Simulation summary

rev-vdW-DF2 gives CH₂CH₂I on Pt(111) a nearest-neighbour C_ads–Pt_surf distance of 2.09 angstrom, a nearest-neighbour I_ads–Pt_surf distance of 2.69 angstrom, a maximum C-H bond length within the adsorbate of 1.11 angstrom, a d(C–C) in the adsorbate of 1.49 angstrom and a r(C–I) within the adsorbate of 2.29 angstrom.